First-principles data

AlSSeTl (R3m), neutral S vacancy, 28-site supercell, all Δμ = 0 relative to the elemental phases by PET-OMat-S (machine-learned potential) → ΔEf 2.08 eV
FeSi-type RuSi, neutral Si vacancy, Si-rich environment, 32 atoms per supercell by PBEsol → ΔEf 3.23 eV